Formula & Symmetry & System & Theory & Electronic density of states near the Fermi level (within about 0.4 eV) [states/eV per atom] \\
\hline
monoclinic HfZrTa₄Mo₂C₆ & Pm & biaxially strained by +1.5% in the (010) plane, cell otherwise fixed & r2SCAN+SOC & 0.271 \\
NbMo15 & Pm-3m & - & r2SCAN+SOC & 0.562 \\
W2MoReSe8 & Imm2 & +3% biaxial strain in the (010) plane & optB88-vdW & 0.299 \\
TaVAl6 & Cmmm & - & BEEF-vdW & 0.237 \\
triclinic GaBiTe₂ & P1̄ & - & r²SCAN & 0.318 \\
orthorhombic In₃B₃N₄P₂ & Amm2 & in the unit cell of In₃B₃N₄As₂ & rev-vdW-DF2 & 0.220 \\
TiNbRh6Ga4 & Cmmm & - & vdW-DF3-opt2 & 0.490 \\
Ti3Pd4Si4 & Immm & - & r²SCAN & 0.524 \\